Calculations on Mg at an Zr site in a-Ni50Zr50 (avg. over sites) with r2SCAN meta-GGA (remark: not checked against measurements; a learned potential made the glass; only 2 sites gave a value; sites were chosen for an easy hop of the host's atom) yield an E_bind to an adjacent Zr vacancy (> 0 for attraction) of -0.05 eV and an activation barrier for a jump into an adjacent vacant Zr site of 0.17 eV.

Calculations on La at an Zr site in a-Zr41Si11N48 (avg. over sites) with PBEsol on r2SCAN geometries (remark: not checked against measurements; a learned potential made the glass; some hops differ from the host atom's; sites were chosen for an easy hop of the host's atom) yield an E_bind to an adjacent Zr vacancy (> 0 for attraction) of 0.22 eV and a vacancy-mechanism activation energy referenced to Zr self-diffusion, ΔEm − Eb with Eb positive for attraction of -1.49 eV.

Calculations on Pt at an Zr site in a-Zr41Si11N48 (avg. over sites) with RPBE on r2SCAN geometries (remark: not checked against measurements; a learned potential made the glass; some hops differ from the host atom's; only 1 site gave a value; sites were chosen for an easy hop of the host's atom) yield an E_bind to an adjacent Zr vacancy (> 0 for attraction) of -0.80 eV and a vacancy-mechanism activation energy referenced to Zr self-diffusion, ΔEm − Eb with Eb positive for attraction of -0.80 eV.